Crystal, Symmetry, System, Theory, Result
Pt₂IrIn intermetallic, "P4/mmm, No. 123", -, MACE-MPA-0 (machine-learned potential), shear modulus (Hill average) 70.98 GPa; Young's modulus (Hill average) 191.1 GPa; elastic constant C11 273.8 GPa; elastic constant C12 178.7 GPa; elastic constant C13 172.8 GPa; elastic constant C33 268.0 GPa
Nb₃W₄Mo intermetallic, "Cmm2, No. 35", +1% (001) biaxial strain, DFT (PBE), lattice constant a 3.244 Å; lattice constant b 4.591 Å; lattice constant c 18.18 Å; density 13.61 g/cm³; mean distance to the nearest neighbour 2.756 Å; shortest distance from W to its first shell of neighbours 2.718 Å